Calculated properties

transition-state theory on HSE06-D3(BJ)//r2SCAN+rVV10 gives the reaction [C2H3O2]* + HfCp2Me2 → Me* + [C2H3O2]Hf(C5H5)2Me (HfCp2Me2 = bis(cyclopentadienyl)dimethylhafnium) at a full inhibitor layer of acetic acid (bound by AcOH + OH* → C2H3O2* + H2O; 3.4 per nm²) on amorphous SiO2 surface bearing 4.1 OH groups per nm² (10 Pa gas pressure, 1.45 nm² cell) (remark: not checked against measurements; a higher saddle may lie on the way; an unconfirmed saddle; one patch of a glass that a learned potential made; the separated products may be too high; the slab has a lower form; with estimated vibrations) a log10 of the net rate per site in s⁻¹, ignoring competing reactions (150 °C) of -6.5, a log10 of the net rate per site in s⁻¹, ignoring competing reactions (250 °C) of -5.6 and a log10 of the net rate per site in s⁻¹, ignoring competing reactions (350 °C) of -5.0.